Computed values

1. MgNi2Ga (P4/mmm), (110) surface, 8.3 Å film: LDA work function Φ 4.44 eV
2. Zr2Ni2Ag (P4/mbm, tetragonal): LDA electronic DOS in a window of about ±0.2 eV centered on the Fermi energy 0.774 states/eV per atom
3. LaZr2Sn(001) surface (Cmcm, orthorhombic), slab thickness = 4.4 Å: PBEsol work function Φ 3.33 eV
4. PdCuSn (I4/mmm), neutral Cu-on-Sn antisite, 30-atom cell: r2SCAN mean outward displacement of first-shell atoms from the defect site -0.062 Å, greatest distance moved by any host atom 0.095 Å
5. Pt6AuIn (P4/mmm, tetragonal), neutral Pt(In) defect, 32-site supercell, all Δμ = 0 relative to the elemental phases: mBEEF (remark: doubtful: it includes the strain energy of another functional's geometry) defect formation enthalpy ΔHf 1.66 eV
6. Ru7Ir3 (P-6m2, hexagonal), Fe(Ru) defect (site 4 of 4), 4.76% Fe substitution: r2SCAN a 2.710 Å, unit-cell parameter c 21.52 Å, ⟨d⟩ from the doped site to its 12 NNs 2.671 Å, atomic volume change ΔΩ/Ω0 -0.292 %
7. PdSeS (P213, cubic): MACE-MPA-0 (machine-learned potential) (remark: doubtful: the cell and its end members may not have kept one structure) energy relative to the composition-weighted average of PdSe2 and PdS2 in their Pa-3 forms 22.61 meV/atom
8. SrPt2In2 (P21/m, monoclinic): SevenNet-l3i5 (machine-learned potential) formation energy per atom -0.70 eV/atom
9. Ti5Ru(10-10) surface (P63/mmc, hexagonal), slab thickness = 4.7 Å: PBEsol+DMFT largest long-lived d-shell local moment in the paramagnetic state 0.312 μ_B, maximum equal-time d-shell moment 1.668 μ_B, effective mass enhancement 1.217
10. FeRh2Co (I-4m2, tetragonal), neutral V(Co) defect, calculated in a cell of 32 atoms: r2SCAN electronic DOS in a window of about ±0.4 eV centered on the Fermi energy 0.994 states/eV per atom, spin polarization around the Fermi energy -23.59 %, maximum spin magnetic moment on a single atom 3.315 μ_B
11. Nb8Pd (Fmmm), (001) surface, 6.9 Å film: r2SCAN work function Φ 4.65 eV
12. Ti4TaRu3Cu2(11-20) surface (R3m, rhombohedral), slab thickness = 4.3 Å: r2SCAN work function Φ 4.16 eV
13. In6CN2 (P-1, triclinic): PET-MAD-S 1.6 (machine-learned potential) volume 17.3 Å3/atom
14. MgCd6S3Te4 (R3m, rhombohedral), neutral V(Te) defect (site 3 of 4), calculated in a cell of 42 atoms: r2SCAN mean outward displacement of first-shell atoms from the defect site -0.446 Å, greatest distance moved by any host atom 0.710 Å
15. AgCd2GaO4(100) surface (I-42m, tetragonal), slab thickness = 10.2 Å: PBEsol CBM depth below vacuum 6.43 eV
16. Cu5ZnO8 (F-43m, cubic), neutral Zn(Cu) defect (4-fold site), calculated in a cell of 28 atoms: HSE06 electronic DOS in a window of about ±0.4 eV centered on the Fermi energy 0.001 states/eV per atom, cell spin magnetic moment 17 μ_B, maximum spin magnetic moment on a single atom 1.098 μ_B
17. WReS4 (Pmmn, orthorhombic): PET-OMat-S (machine-learned potential) (remark: doubtful: it includes the strain energy of another functional's geometry) formation energy per atom -0.57 eV/atom
18. Hf4AlC2Te(11-20) surface (P-6m2, hexagonal), slab thickness = 5.0 Å: optB88-vdW computed energy band gap 0.00 eV
19. Ruddlesden–Popper Sr3Ti2O7 (I4/mmm), P substituting for Ti, 1 in 8: PBEsol (remark: doubtful: the cell isn't fully relaxed) substitutional energy 4.48 eV
20. CuCd2AlSe4 (I-4, tetragonal): r2SCAN formation energy per atom -0.75 eV/atom
21. Zn7S4Se3 (R3m, rhombohedral): PET-OMat-S (machine-learned potential) C44 26.28 GPa, Poisson's ratio from the Hill-averaged bulk and shear moduli 0.289
22. MgZr3Co2 (P4/mmm, tetragonal): PBEsol electronic DOS in a window of about ±0.2 eV centered on the Fermi energy 1.005 states/eV per atom, spin polarization around the Fermi energy 0.99 %, VRH shear modulus G 36.78 GPa, Young's modulus E in the Hill approximation 97.79 GPa, C11 154.7 GPa, C12 78.56 GPa
23. Au2Cu2Sn(100) surface (P4/mbm, tetragonal), slab thickness = 13.8 Å: HSE06 electronic DOS in a window of about ±0.2 eV centered on the Fermi energy 0.263 states/eV per atom
24. Ag2Zn3Ga2 (C2/m), (100) surface, 8.6 Å film: r2SCAN+SOC computed energy band gap 0.00 eV